Tl3SbS4 (space group P-1) by r2SCAN+rVV10 shifted to the HSE06 gap → calculated onset energy in excess of the band gap E_g 0.30 eV, direct optical absorption onset E_onset at 10 μm⁻¹ 2.68 eV, α at 589 nm (direct transitions only) 0.00 per μm, ideal solar cell efficiency η (thickness L = 0.5 μm, direct absorption) 14.3 %
Rh2LaO6 (space group #162) by r2SCAN shifted to the HSE06 gap → calculated onset energy in excess of the band gap E_g 0.07 eV, direct optical absorption onset E_onset at 10 μm⁻¹ 0.61 eV, α at 589 nm (direct transitions only) 3.8 per μm, ideal solar cell efficiency η (thickness L = 0.5 μm, direct absorption) 15.2 %
Mn3NiO8 (space group #166) by r2SCAN+U+rVV10 shifted to the HSE06 gap → calculated onset energy in excess of the band gap E_g 0.17 eV, direct optical absorption onset E_onset at 10 μm⁻¹ 3.19 eV, α at 589 nm (direct transitions only) 0.00 per μm, ideal solar cell efficiency η (thickness L = 0.5 μm, direct absorption) 8.1 %
Au2HgSe2 (space group #12) by r2SCAN+rVV10 shifted to the HSE06 gap → calculated onset energy in excess of the band gap E_g 0.01 eV, direct optical absorption onset E_onset at 10 μm⁻¹ 2.47 eV, α at 589 nm (direct transitions only) 2.0 per μm, ideal solar cell efficiency η (thickness L = 0.5 μm, direct absorption) 20.8 %
K3PaTe4 (space group Cmmm) by r2SCAN+rVV10 shifted to the HSE06 gap → calculated onset energy in excess of the band gap E_g 0.37 eV, direct optical absorption onset E_onset at 10 μm⁻¹ 2.29 eV, α at 589 nm (direct transitions only) 5.1 per μm, ideal solar cell efficiency η (thickness L = 0.5 μm, direct absorption) 18.4 %
MoScO4 (space group #60) by r2SCAN+U shifted to the HSE06 gap → calculated onset energy in excess of the band gap E_g 0.21 eV, direct optical absorption onset E_onset at 10 μm⁻¹ 1.74 eV, α at 589 nm (direct transitions only) 12 per μm, ideal solar cell efficiency η (thickness L = 0.5 μm, direct absorption) 25.1 %
Tl3USn2Se6 (space group C2/m) by r2SCAN+rVV10 shifted to the HSE06 gap → calculated onset energy in excess of the band gap E_g 0.15 eV, direct optical absorption onset E_onset at 10 μm⁻¹ 2.16 eV, α at 589 nm (direct transitions only) 9.2 per μm, ideal solar cell efficiency η (thickness L = 0.5 μm, direct absorption) 28.3 %
GeP7 (space group P21/c) by r2SCAN shifted to the HSE06 gap → calculated onset energy in excess of the band gap E_g 0.55 eV, direct optical absorption onset E_onset at 10 μm⁻¹ 2.04 eV, α at 589 nm (direct transitions only) 12 per μm, ideal solar cell efficiency η (thickness L = 0.5 μm, direct absorption) 18.9 %
HgCuRa2O4 (space group #123) by r2SCAN shifted to the HSE06 gap → calculated onset energy in excess of the band gap E_g 0.87 eV, direct optical absorption onset E_onset at 10 μm⁻¹ 2.73 eV, α at 589 nm (direct transitions only) 0.00 per μm, ideal solar cell efficiency η (thickness L = 0.5 μm, direct absorption) 5.2 %
Mn5CrP6O24 (space group #1) by r2SCAN+U shifted to the HSE06 gap → calculated onset energy in excess of the band gap E_g 0.16 eV, direct optical absorption onset E_onset at 10 μm⁻¹ 2.61 eV, α at 589 nm (direct transitions only) 0.12 per μm, ideal solar cell efficiency η (thickness L = 0.5 μm, direct absorption) 17.0 %
NiGeSe3 (space group #12) by r2SCAN+rVV10 shifted to the HSE06 gap → calculated onset energy in excess of the band gap E_g 0.08 eV, direct optical absorption onset E_onset at 10 μm⁻¹ 2.14 eV, α at 589 nm (direct transitions only) 6.1 per μm, ideal solar cell efficiency η (thickness L = 0.5 μm, direct absorption) 24.5 %
BiSbSe3 (space group #62) by r2SCAN shifted to the HSE06 gap + spin-orbit coupling → calculated onset energy in excess of the band gap E_g 0.11 eV, direct optical absorption onset E_onset at 10 μm⁻¹ 1.42 eV, α at 589 nm (direct transitions only) 36 per μm, ideal solar cell efficiency η (thickness L = 0.5 μm, direct absorption) 27.8 %